Relaxed structures from a DFT study of a neutral S atom on Si's site in H-covered Si(001)-2×1, strained by −1.5% in its plane

They can include metastable forms and reference structures, such as a clean host or a free molecule. Learned potentials proposed many of the starting structures, and made any amorphous part.

A slab (H48SSi223), relaxed in r2SCAN+rVV10 with the first 64 atoms held:
272
Lattice="15.1441 0 0 0 15.1441 0 0 0 32.5" pbc="T T F"
H 1.122 1.893 6
H 2.664 1.893 6
H 4.908 1.893 6
H 6.45 1.893 6
H 8.694 1.893 6
H 10.236 1.893 6
H 12.48 1.893 6
H 14.022 1.893 6
H 1.122 5.679 6
H 2.664 5.679 6
H 4.908 5.679 6
H 6.45 5.679 6
H 8.694 5.679 6
H 10.236 5.679 6
H 12.48 5.679 6
H 14.022 5.679 6
H 1.122 9.465 6
H 2.664 9.465 6
H 4.908 9.465 6
H 6.45 9.465 6
H 8.694 9.465 6
H 10.236 9.465 6
H 12.48 9.465 6
H 14.022 9.465 6
H 1.122 13.251 6
H 2.664 13.251 6
H 4.908 13.251 6
H 6.45 13.251 6
H 8.694 13.251 6
H 10.236 13.251 6
H 12.48 13.251 6
H 14.022 13.251 6
Si 0 1.893 6.98
Si 3.786 1.893 6.98
Si 7.572 1.893 6.98
Si 11.358 1.893 6.98
Si 0 5.679 6.98
Si 3.786 5.679 6.98
Si 7.572 5.679 6.98
Si 11.358 5.679 6.98
Si 0 9.465 6.98
Si 3.786 9.465 6.98
Si 7.572 9.465 6.98
Si 11.358 9.465 6.98
Si 0 13.251 6.98
Si 3.786 13.251 6.98
Si 7.572 13.251 6.98
Si 11.358 13.251 6.98
Si 0 0 8.354
Si 3.786 0 8.354
Si 7.572 0 8.354
Si 11.358 0 8.354
Si 0 3.786 8.354
Si 3.786 3.786 8.354
Si 7.572 3.786 8.354
Si 11.358 3.786 8.354
Si 0 7.572 8.354
Si 3.786 7.572 8.354
Si 7.572 7.572 8.354
Si 11.358 7.572 8.354
Si 0 11.358 8.354
Si 3.786 11.358 8.354
Si 7.572 11.358 8.354
Si 11.358 11.358 8.354
Si 1.892 0 9.723
Si 5.679 0 9.728
Si 9.466 0 9.723
Si 13.251 0 9.725
Si 1.893 3.786 9.723
Si 5.679 3.785 9.729
Si 9.465 3.785 9.723
Si 13.251 3.786 9.73
Si 1.893 7.572 9.723
Si 5.679 7.572 9.729
Si 9.465 7.572 9.723
Si 13.251 7.572 9.73
Si 1.893 11.359 9.723
Si 5.679 11.359 9.729
Si 9.465 11.358 9.723
Si 13.251 11.358 9.73
Si 1.891 1.892 11.094
Si 5.679 1.892 11.105
Si 9.467 1.892 11.095
Si 13.252 1.89 11.102
Si 1.892 5.679 11.095
Si 5.679 5.678 11.105
Si 9.466 5.679 11.094
Si 13.251 5.679 11.107
Si 1.892 9.465 11.094
Si 5.679 9.466 11.105
Si 9.466 9.465 11.095
Si 13.251 9.465 11.107
Si 1.891 13.252 11.095
Si 5.679 13.253 11.105
Si 9.467 13.252 11.094
Si 13.251 13.254 11.102
Si 0.004 1.89 12.474
Si 3.778 1.891 12.472
Si 7.58 1.891 12.473
Si 11.355 1.891 12.473
Si 0.006 5.679 12.476
Si 3.779 5.678 12.473
Si 7.579 5.678 12.473
Si 11.351 5.679 12.476
Si 0.007 9.465 12.476
Si 3.779 9.466 12.473
Si 7.578 9.466 12.473
Si 11.352 9.465 12.476
Si 0.003 13.253 12.473
Si 3.778 13.253 12.473
Si 7.579 13.253 12.472
Si 11.354 13.254 12.473
Si 3.775 0 13.85
Si 7.583 -0.001 13.85
Si 0.007 3.783 13.847
Si 3.773 3.783 13.844
Si 7.585 3.783 13.844
Si 11.351 3.783 13.846
Si 3.775 7.572 13.845
Si 7.583 7.572 13.845
Si 0.007 11.361 13.846
Si 3.772 11.361 13.844
Si 7.585 11.361 13.844
Si 11.351 11.361 13.846
Si 0.011 -0.001 13.852
Si 11.347 0.001 13.852
Si 0.012 7.572 13.852
Si 11.346 7.572 13.852
Si 1.895 0 15.249
Si 5.679 0 15.202
Si 9.463 0 15.249
Si 13.251 0 15.204
Si 1.891 3.782 15.239
Si 5.679 3.778 15.192
Si 9.468 3.781 15.239
Si 13.251 3.788 15.205
Si 1.897 7.572 15.248
Si 5.679 7.572 15.197
Si 9.461 7.572 15.247
Si 13.251 7.572 15.205
Si 1.889 11.363 15.238
Si 5.679 11.366 15.191
Si 9.467 11.362 15.238
Si 13.251 11.356 15.205
Si 1.896 1.895 16.632
Si 5.679 1.894 16.569
Si 9.462 1.894 16.632
Si 13.251 1.894 16.57
Si 1.892 5.675 16.626
Si 5.679 5.67 16.552
Si 9.468 5.674 16.625
Si 13.252 5.681 16.575
Si 1.89 9.47 16.624
Si 5.679 9.474 16.551
Si 9.466 9.469 16.625
Si 13.25 9.462 16.575
Si 1.896 13.25 16.631
Si 9.462 13.249 16.631
Si 13.251 13.249 16.57
Si 5.679 13.25 16.569
Si 3.822 1.895 17.979
Si 7.536 1.894 17.978
Si 11.388 1.894 17.974
Si 15.114 1.895 17.974
Si 3.823 5.662 17.955
Si 7.536 5.661 17.953
Si 11.385 5.679 17.977
Si 15.118 5.681 17.978
Si 3.821 9.483 17.952
Si 7.535 9.482 17.954
Si 11.384 9.462 17.978
Si 15.117 9.464 17.977
Si 3.821 13.25 17.978
Si 7.536 13.249 17.978
Si 11.388 13.249 17.973
Si 15.114 13.25 17.974
Si 7.578 7.571 19.249
Si 11.403 -0.001 19.346
Si 15.099 0 19.346
Si 3.78 7.574 19.25
Si 11.403 11.356 19.35
Si 3.837 0 19.352
Si 7.52 -0.001 19.352
Si 3.839 3.791 19.353
Si 7.518 3.79 19.352
Si 11.402 3.786 19.351
Si 15.099 3.787 19.35
Si 11.386 7.57 19.355
Si 15.116 7.573 19.355
Si 3.839 11.354 19.351
Si 7.519 11.353 19.352
Si 15.099 11.357 19.35
Si 1.894 0 20.628
Si 9.463 -0.001 20.628
Si 1.896 3.79 20.631
Si 9.461 3.789 20.631
Si 1.924 7.573 20.637
Si 9.434 7.57 20.637
Si 1.896 11.354 20.631
Si 9.461 11.353 20.631
Si 5.679 -0.001 20.825
Si 13.251 -0.001 20.809
Si 5.679 3.827 20.829
Si 13.251 3.784 20.814
Si 13.251 7.571 20.81
Si 5.678 11.315 20.827
Si 13.251 11.359 20.813
S 5.678 7.571 20.865
Si 1.894 1.895 21.968
Si 9.464 1.894 21.968
Si 1.899 5.681 21.978
Si 9.458 5.679 21.979
Si 1.899 9.463 21.978
Si 9.459 9.462 21.977
Si 1.893 13.249 21.967
Si 9.463 13.248 21.967
Si 5.68 1.917 22.23
Si 13.251 1.889 22.218
Si 13.251 5.679 22.217
Si 13.251 9.464 22.217
Si 5.677 13.226 22.229
Si 13.25 13.253 22.218
Si 5.678 5.631 22.35
Si 5.679 9.508 22.344
Si 0.101 1.891 23.471
Si 3.681 1.9 23.479
Si 7.678 1.898 23.479
Si 11.257 1.89 23.472
Si 0.098 5.679 23.475
Si 3.661 5.687 23.517
Si 7.695 5.684 23.518
Si 11.26 5.678 23.475
Si 0.098 9.464 23.475
Si 3.662 9.456 23.515
Si 7.695 9.454 23.514
Si 11.259 9.463 23.474
Si 3.68 13.244 23.478
Si 7.676 13.242 23.478
Si 0.1 13.252 23.472
Si 11.256 13.251 23.471
Si 0.694 0 24.715
Si 3.094 0 24.715
Si 0.674 3.782 24.723
Si 3.072 3.777 24.736
Si 8.287 3.775 24.737
Si 10.685 3.781 24.724
Si 0.661 7.572 24.731
Si 10.697 7.571 24.731
Si 0.674 11.361 24.723
Si 3.073 11.366 24.735
Si 8.283 11.364 24.734
Si 10.682 11.36 24.722
Si 8.263 15.142 24.715
Si 10.663 15.143 24.715
Si 3.056 7.572 24.76
Si 8.301 7.57 24.76
H 0.135 0 26.099
H 3.652 -0.001 26.099
H 0.094 3.785 26.099
H 3.633 3.777 26.119
H 7.724 3.775 26.12
H 11.265 3.782 26.1
H 0.076 7.572 26.105
H 3.615 7.573 26.144
H 7.743 7.572 26.144
H 11.281 7.571 26.105
H 0.096 11.36 26.099
H 3.635 11.365 26.117
H 7.721 11.364 26.117
H 11.26 11.357 26.099
H 7.705 15.142 26.099
H 11.222 15.142 26.099

A slab (H48SSi223), relaxed in r2SCAN+rVV10 with the first 64 atoms held:
272
Lattice="15.1441 0 0 0 15.1441 0 0 0 32.5" pbc="T T F"
H 1.122 1.893 6
H 2.664 1.893 6
H 4.908 1.893 6
H 6.45 1.893 6
H 8.694 1.893 6
H 10.236 1.893 6
H 12.48 1.893 6
H 14.022 1.893 6
H 1.122 5.679 6
H 2.664 5.679 6
H 4.908 5.679 6
H 6.45 5.679 6
H 8.694 5.679 6
H 10.236 5.679 6
H 12.48 5.679 6
H 14.022 5.679 6
H 1.122 9.465 6
H 2.664 9.465 6
H 4.908 9.465 6
H 6.45 9.465 6
H 8.694 9.465 6
H 10.236 9.465 6
H 12.48 9.465 6
H 14.022 9.465 6
H 1.122 13.251 6
H 2.664 13.251 6
H 4.908 13.251 6
H 6.45 13.251 6
H 8.694 13.251 6
H 10.236 13.251 6
H 12.48 13.251 6
H 14.022 13.251 6
Si 0 1.893 6.98
Si 3.786 1.893 6.98
Si 7.572 1.893 6.98
Si 11.358 1.893 6.98
Si 0 5.679 6.98
Si 3.786 5.679 6.98
Si 7.572 5.679 6.98
Si 11.358 5.679 6.98
Si 0 9.465 6.98
Si 3.786 9.465 6.98
Si 7.572 9.465 6.98
Si 11.358 9.465 6.98
Si 0 13.251 6.98
Si 3.786 13.251 6.98
Si 7.572 13.251 6.98
Si 11.358 13.251 6.98
Si 0 0 8.354
Si 3.786 0 8.354
Si 7.572 0 8.354
Si 11.358 0 8.354
Si 0 3.786 8.354
Si 3.786 3.786 8.354
Si 7.572 3.786 8.354
Si 11.358 3.786 8.354
Si 0 7.572 8.354
Si 3.786 7.572 8.354
Si 7.572 7.572 8.354
Si 11.358 7.572 8.354
Si 0 11.358 8.354
Si 3.786 11.358 8.354
Si 7.572 11.358 8.354
Si 11.358 11.358 8.354
Si 1.892 0 9.722
Si 5.679 0.001 9.728
Si 9.466 0 9.722
Si 13.251 0.005 9.727
Si 1.893 3.785 9.723
Si 5.679 3.784 9.729
Si 9.465 3.784 9.723
Si 13.251 3.786 9.729
Si 1.893 7.571 9.723
Si 5.679 7.571 9.729
Si 9.465 7.571 9.723
Si 13.251 7.571 9.73
Si 1.893 11.358 9.724
Si 5.679 11.359 9.729
Si 9.466 11.358 9.724
Si 13.251 11.359 9.73
Si 1.892 1.892 11.095
Si 5.679 1.892 11.106
Si 9.467 1.892 11.095
Si 13.251 1.895 11.108
Si 1.892 5.677 11.094
Si 5.679 5.677 11.105
Si 9.466 5.677 11.094
Si 13.251 5.677 11.107
Si 1.892 9.464 11.093
Si 5.679 9.464 11.103
Si 9.467 9.464 11.094
Si 13.251 9.464 11.106
Si 1.89 13.252 11.094
Si 5.679 13.253 11.103
Si 9.468 13.252 11.094
Si 13.25 13.258 11.1
Si 0.007 1.893 12.478
Si 3.778 1.891 12.473
Si 7.58 1.891 12.473
Si 11.352 1.894 12.478
Si 0.006 5.675 12.476
Si 3.779 5.675 12.472
Si 7.579 5.674 12.472
Si 11.351 5.675 12.476
Si 0.007 9.462 12.475
Si 3.779 9.464 12.471
Si 7.579 9.464 12.47
Si 11.352 9.463 12.476
Si 0.001 13.257 12.471
Si 3.778 13.256 12.47
Si 7.58 13.256 12.47
Si 11.356 13.257 12.473
Si 3.773 3.782 13.847
Si 7.586 3.782 13.847
Si 3.774 7.569 13.843
Si 7.584 7.569 13.843
Si 0.002 11.362 13.84
Si 3.771 11.362 13.837
Si 7.586 11.361 13.837
Si 11.356 11.362 13.841
Si 0.012 0.002 13.853
Si 3.776 0.001 13.851
Si 7.583 0 13.851
Si 11.346 0.003 13.854
Si 0.013 3.785 13.856
Si 11.345 3.785 13.856
Si 0.011 7.566 13.85
Si 11.347 7.567 13.851
Si 5.679 0.003 15.204
Si 5.68 3.774 15.195
Si 13.251 3.778 15.207
Si 1.896 7.566 15.244
Si 5.679 7.567 15.192
Si 9.462 7.566 15.244
Si 13.251 7.56 15.205
Si 13.251 11.345 15.207
Si 1.884 11.37 15.225
Si 5.679 11.37 15.181
Si 9.472 11.368 15.226
Si 13.251 15.14 15.206
Si 1.896 0.006 15.25
Si 9.463 0.005 15.25
Si 1.898 3.785 15.254
Si 9.461 3.785 15.254
Si 5.679 9.475 16.533
Si 1.902 1.895 16.644
Si 5.68 1.893 16.577
Si 9.458 1.894 16.644
Si 13.252 1.886 16.577
Si 1.9 5.68 16.643
Si 5.68 5.668 16.553
Si 9.459 5.679 16.643
Si 13.252 5.669 16.575
Si 13.251 9.447 16.577
Si 1.875 9.475 16.599
Si 9.48 9.473 16.601
Si 13.252 13.241 16.567
Si 1.895 13.251 16.624
Si 5.679 13.251 16.565
Si 9.464 13.25 16.624
Si 3.807 9.509 17.914
Si 7.549 9.506 17.918
Si 3.828 1.906 17.994
Si 7.532 1.905 17.994
Si 11.388 1.881 17.981
Si 15.116 1.882 17.981
Si 3.839 5.663 17.976
Si 7.519 5.663 17.977
Si 11.387 5.659 17.98
Si 15.117 5.66 17.98
Si 11.381 9.443 17.977
Si 15.12 9.444 17.976
Si 11.388 13.236 17.967
Si 15.116 13.236 17.968
Si 3.819 13.263 17.971
Si 7.54 13.262 17.971
Si 3.8 7.621 19.233
Si 7.555 7.618 19.24
Si 11.405 11.34 19.341
Si 15.099 11.341 19.341
Si 3.83 11.362 19.33
Si 7.529 11.361 19.332
Si 11.402 15.123 19.346
Si 15.102 15.124 19.347
Si 3.841 0.004 19.359
Si 7.519 0.002 19.358
Si 3.859 3.794 19.388
Si 7.502 3.793 19.388
Si 11.399 3.77 19.362
Si 15.105 3.771 19.362
Si 11.374 7.545 19.355
Si 15.127 7.547 19.355
Si 1.902 3.771 20.647
Si 9.458 3.77 20.647
Si 1.942 7.532 20.644
Si 9.416 7.529 20.647
S 5.677 7.616 20.643
Si 1.896 11.335 20.618
Si 9.464 11.334 20.618
Si 1.896 15.128 20.631
Si 9.464 15.127 20.63
Si 13.252 3.759 20.818
Si 13.251 7.546 20.806
Si 5.679 11.312 20.788
Si 13.252 11.332 20.805
Si 5.681 15.132 20.836
Si 13.252 15.105 20.805
Si 5.681 3.806 20.898
Si 1.896 1.871 21.981
Si 9.465 1.869 21.981
Si 1.93 5.645 22.012
Si 9.433 5.643 22.015
Si 1.892 9.435 21.952
Si 9.47 9.434 21.953
Si 1.896 13.225 21.96
Si 9.463 13.224 21.959
Si 13.253 1.848 22.205
Si 13.253 5.656 22.219
Si 5.682 9.432 22.204
Si 13.252 9.439 22.21
Si 5.679 13.206 22.209
Si 13.252 13.214 22.223
Si 5.681 1.89 22.265
Si 5.683 5.516 22.501
Si 3.683 9.373 23.444
Si 7.679 9.371 23.445
Si 0.089 1.847 23.468
Si 11.272 1.846 23.468
Si 3.67 1.867 23.509
Si 7.692 1.866 23.51
Si 0.099 5.644 23.479
Si 11.264 5.643 23.482
Si 0.104 9.426 23.461
Si 11.257 9.426 23.462
Si 0.11 13.208 23.472
Si 3.689 13.208 23.461
Si 7.67 13.206 23.461
Si 11.25 13.208 23.47
Si 3.664 5.595 23.598
Si 7.7 5.591 23.602
Si 0.614 3.733 24.74
Si 10.75 3.731 24.742
Si 0.668 7.541 24.728
Si 10.695 7.54 24.728
Si 0.723 11.31 24.702
Si 3.128 11.294 24.678
Si 8.233 11.293 24.679
Si 10.638 11.31 24.702
Si 0.691 15.101 24.714
Si 3.09 15.093 24.717
Si 8.271 15.091 24.717
Si 10.67 15.1 24.714
Si 3.002 3.707 24.804
Si 8.362 3.704 24.807
Si 3.064 7.531 24.756
Si 8.299 7.53 24.758
H 11.386 3.733 26.093
H 15.123 3.738 26.092
H 0.08 7.568 26.1
H 3.613 7.617 26.141
H 7.751 7.617 26.143
H 11.282 7.568 26.101
H 0.179 11.304 26.093
H 3.696 11.28 26.059
H 7.665 11.281 26.06
H 11.182 11.303 26.093
H 0.128 15.1 26.097
H 3.644 15.082 26.103
H 7.717 15.08 26.103
H 11.234 15.097 26.096
H 3.548 3.68 26.193
H 7.815 3.676 26.196

A slab (H48SSi223), relaxed in r2SCAN+rVV10 with the first 64 atoms held:
272
Lattice="15.1441 0 0 0 15.1441 0 0 0 32.5" pbc="T T F"
H 1.122 1.893 6
H 2.664 1.893 6
H 4.908 1.893 6
H 6.45 1.893 6
H 8.694 1.893 6
H 10.236 1.893 6
H 12.48 1.893 6
H 14.022 1.893 6
H 1.122 5.679 6
H 2.664 5.679 6
H 4.908 5.679 6
H 6.45 5.679 6
H 8.694 5.679 6
H 10.236 5.679 6
H 12.48 5.679 6
H 14.022 5.679 6
H 1.122 9.465 6
H 2.664 9.465 6
H 4.908 9.465 6
H 6.45 9.465 6
H 8.694 9.465 6
H 10.236 9.465 6
H 12.48 9.465 6
H 14.022 9.465 6
H 1.122 13.251 6
H 2.664 13.251 6
H 4.908 13.251 6
H 6.45 13.251 6
H 8.694 13.251 6
H 10.236 13.251 6
H 12.48 13.251 6
H 14.022 13.251 6
Si 0 1.893 6.98
Si 3.786 1.893 6.98
Si 7.572 1.893 6.98
Si 11.358 1.893 6.98
Si 0 5.679 6.98
Si 3.786 5.679 6.98
Si 7.572 5.679 6.98
Si 11.358 5.679 6.98
Si 0 9.465 6.98
Si 3.786 9.465 6.98
Si 7.572 9.465 6.98
Si 11.358 9.465 6.98
Si 0 13.251 6.98
Si 3.786 13.251 6.98
Si 7.572 13.251 6.98
Si 11.358 13.251 6.98
Si 0 0 8.354
Si 3.786 0 8.354
Si 7.572 0 8.354
Si 11.358 0 8.354
Si 0 3.786 8.354
Si 3.786 3.786 8.354
Si 7.572 3.786 8.354
Si 11.358 3.786 8.354
Si 0 7.572 8.354
Si 3.786 7.572 8.354
Si 7.572 7.572 8.354
Si 11.358 7.572 8.354
Si 0 11.358 8.354
Si 3.786 11.358 8.354
Si 7.572 11.358 8.354
Si 11.358 11.358 8.354
Si 1.893 -0.001 9.72
Si 5.678 0 9.728
Si 9.465 0 9.722
Si 13.252 0 9.728
Si 1.893 3.787 9.723
Si 5.679 3.787 9.729
Si 9.465 3.785 9.722
Si 13.251 3.786 9.729
Si 1.893 7.572 9.723
Si 5.679 7.572 9.729
Si 9.465 7.572 9.723
Si 13.251 7.572 9.729
Si 1.893 11.357 9.723
Si 5.679 11.358 9.729
Si 9.465 11.359 9.723
Si 13.251 11.358 9.729
Si 1.894 1.892 11.091
Si 5.678 1.893 11.105
Si 9.465 1.892 11.093
Si 13.253 1.892 11.105
Si 1.893 5.68 11.095
Si 5.679 5.68 11.107
Si 9.465 5.679 11.093
Si 13.251 5.68 11.106
Si 1.893 9.464 11.095
Si 5.679 9.465 11.106
Si 9.465 9.466 11.093
Si 13.251 9.465 11.107
Si 1.892 13.251 11.092
Si 5.678 13.252 11.105
Si 9.465 13.252 11.094
Si 13.252 13.251 11.105
Si 0.01 1.893 12.472
Si 3.778 1.894 12.474
Si 7.578 1.893 12.472
Si 11.353 1.892 12.472
Si 0.006 5.68 12.475
Si 3.779 5.681 12.475
Si 7.58 5.68 12.474
Si 11.35 5.68 12.474
Si 0.006 9.464 12.475
Si 3.78 9.465 12.475
Si 7.58 9.465 12.474
Si 11.35 9.465 12.474
Si 0.008 13.25 12.474
Si 3.777 13.25 12.473
Si 7.577 13.252 12.472
Si 11.352 13.251 12.473
Si 0.012 0 13.846
Si 3.774 0 13.845
Si 7.582 0.001 13.846
Si 11.347 0 13.845
Si 0.014 3.785 13.845
Si 3.775 3.787 13.848
Si 7.583 3.785 13.844
Si 11.349 3.784 13.843
Si 7.586 7.572 13.849
Si 11.344 7.572 13.849
Si 0.011 11.358 13.848
Si 3.774 11.358 13.848
Si 7.581 11.36 13.844
Si 11.347 11.359 13.845
Si 0.009 7.572 13.852
Si 3.777 7.573 13.852
Si 1.893 0 15.243
Si 5.678 0.001 15.196
Si 9.465 0 15.239
Si 13.251 0 15.196
Si 1.893 3.788 15.245
Si 5.681 3.789 15.198
Si 9.466 3.784 15.237
Si 13.253 3.786 15.194
Si 1.893 7.573 15.248
Si 5.684 7.573 15.204
Si 13.246 7.572 15.203
Si 1.892 11.358 15.245
Si 5.68 11.357 15.199
Si 9.463 11.361 15.239
Si 13.249 11.356 15.198
Si 9.465 7.572 15.251
Si 1.892 1.894 16.626
Si 5.677 1.895 16.561
Si 9.465 1.894 16.623
Si 13.253 1.893 16.56
Si 1.894 5.68 16.632
Si 5.685 5.685 16.572
Si 9.466 5.671 16.627
Si 13.25 5.68 16.567
Si 1.891 9.466 16.632
Si 5.681 9.462 16.573
Si 9.463 9.473 16.629
Si 13.245 9.461 16.572
Si 1.892 13.251 16.627
Si 5.676 13.253 16.562
Si 9.464 13.251 16.625
Si 13.251 13.251 16.562
Si 3.818 1.895 17.969
Si 7.538 1.89 17.964
Si 11.392 1.89 17.963
Si 15.111 1.894 17.969
Si 3.824 5.683 17.975
Si 7.551 5.671 17.975
Si 11.385 5.667 17.968
Si 15.108 5.679 17.973
Si 3.82 9.469 17.975
Si 7.548 9.475 17.975
Si 11.379 9.473 17.975
Si 15.106 9.465 17.975
Si 3.818 13.253 17.97
Si 7.537 13.255 17.965
Si 11.39 13.254 17.966
Si 15.11 13.251 17.97
Si 3.831 0.002 19.343
Si 7.521 0.002 19.342
Si 11.406 0.001 19.341
Si 15.096 0.001 19.343
Si 3.83 3.788 19.344
Si 7.516 3.78 19.338
Si 11.413 3.781 19.336
Si 15.099 3.786 19.344
Si 3.839 7.577 19.346
Si 7.416 7.572 19.294
Si 11.52 7.566 19.283
Si 15.089 7.571 19.345
Si 3.829 11.362 19.347
Si 7.516 11.365 19.34
Si 11.409 11.364 19.341
Si 15.097 11.359 19.346
Si 1.892 0.002 20.624
Si 9.464 0.005 20.616
Si 1.892 3.787 20.629
Si 9.465 3.803 20.594
Si 1.892 7.574 20.631
S 9.459 7.581 20.645
Si 1.89 11.36 20.63
Si 9.461 11.35 20.6
Si 5.676 0.001 20.809
Si 13.251 0.002 20.808
Si 5.674 3.788 20.811
Si 13.254 3.788 20.81
Si 5.666 7.578 20.835
Si 13.263 7.573 20.832
Si 5.674 11.36 20.814
Si 13.252 11.36 20.812
Si 1.892 1.894 21.966
Si 9.465 1.913 21.955
Si 9.462 5.647 21.984
Si 1.892 5.68 21.969
Si 1.889 9.467 21.97
Si 9.454 9.519 22.007
Si 9.462 13.241 21.957
Si 1.89 13.254 21.967
Si 5.674 1.895 22.217
Si 13.254 1.895 22.217
Si 5.659 5.68 22.222
Si 13.266 5.679 22.223
Si 5.66 9.471 22.23
Si 13.263 9.468 22.225
Si 5.674 13.254 22.219
Si 13.252 13.254 22.217
Si 0.103 1.895 23.473
Si 3.681 1.893 23.474
Si 7.674 1.904 23.459
Si 11.255 1.902 23.461
Si 0.109 5.679 23.484
Si 3.674 5.679 23.485
Si 7.659 5.706 23.454
Si 11.266 5.702 23.455
Si 0.106 9.469 23.485
Si 3.671 9.47 23.486
Si 7.654 9.459 23.477
Si 11.265 9.451 23.464
Si 11.253 13.249 23.462
Si 0.1 13.255 23.474
Si 3.679 13.253 23.475
Si 7.674 13.252 23.463
Si 0.691 0.003 24.718
Si 3.091 0.002 24.718
Si 8.265 0.007 24.701
Si 10.662 0.004 24.701
Si 0.693 3.782 24.724
Si 3.092 3.781 24.724
Si 8.264 3.806 24.689
Si 10.658 3.804 24.687
Si 0.69 7.574 24.726
Si 3.089 7.574 24.727
Si 8.262 7.575 24.722
Si 10.661 7.573 24.719
Si 0.688 11.367 24.724
Si 3.087 11.366 24.725
Si 8.267 11.357 24.704
Si 10.662 11.351 24.699
H 0.131 0.005 26.102
H 3.65 0.001 26.102
H 7.705 0.009 26.084
H 11.222 0.006 26.085
H 0.129 3.781 26.106
H 3.656 3.779 26.107
H 7.696 3.831 26.071
H 11.225 3.829 26.069
H 0.129 7.573 26.109
H 3.651 7.574 26.11
H 7.702 7.561 26.105
H 11.225 7.563 26.101
H 11.234 11.337 26.08
H 0.123 11.369 26.106
H 3.651 11.367 26.108
H 7.701 11.358 26.088
